compound  case  functional  remark  result
amorphous InGaZnO4 of low density (5.24 g/cm³)  O atom (bonded to 2 In and 1 Ga at 1.82 to 2.17 Å), defect-free, quenched sample 2  LAK on r2SCAN geometries  such values missed their lab check; a learned potential made the glass  quadrupole coupling C_Q of ¹⁷O 4.94 MHz
amorphous 1:3:2 indium-gallium-zinc oxide  O atom (bonded to 1 Ga and 2 Zn; 3.28 Å from the defect) at interstitial H (charge -1; as H on metal; nearest metals Zn at 1.7 Å, Zn at 1.7 Å, Ga at 2.8 Å, Ga at 3.0 Å and Ga at 3.4 Å)  HSE06 on r2SCAN geometries  such values missed their lab check; a learned potential made the glass; usually not the lowest form at this charge  quadrupole coupling C_Q of ¹⁷O 5.47 MHz
amorphous 2:2:1 indium-gallium-zinc oxide  O atom (bonded to 3 In and 1 Ga; 2.68 Å from the defect) at interstitial H (charge -1; as H on metal; nearest metals Ga at 1.8 Å, In at 2.0 Å, In at 2.7 Å, In at 3.0 Å and Ga at 3.0 Å)  r²SCAN  such values missed their lab check; a learned potential made the glass; usually not the lowest form at this charge  quadrupole coupling C_Q of ¹⁷O 3.38 MHz; field-gradient asymmetry η 0.87
indium gallium oxide (amorphous, 1 In per 1 Ga)  O atom (bonded to 1 In and 2 Ga; 3.70 Å from the defect) at interstitial H (charge -1; as H on metal; nearest metals Ga at 1.6 Å, In at 1.9 Å, Ga at 2.7 Å, In at 2.9 Å and Ga at 3.0 Å)  HSE06 on r2SCAN geometries  such values missed their lab check; a learned potential made the glass; usually not the lowest form at this charge  quadrupole coupling C_Q of ¹⁷O 4.00 MHz
amorphous In-Ga-Zn oxide (In:Ga:Zn = 5:1:6)  O atom (bonded to 1 In and 2 Zn; to 2 In and 2 Zn without the defect; 2.96 Å from the defect) at an O vacancy (charge +2; the missing O was bonded to 1 In, 1 Ga and 1 Zn; nearest metals Zn at 2.4 Å, Ga at 2.7 Å, In at 2.8 Å, Zn at 3.2 Å and Zn at 3.3 Å)  LAK on r2SCAN geometries  such values missed their lab check; a learned potential made the glass  quadrupole coupling C_Q of ¹⁷O 3.35 MHz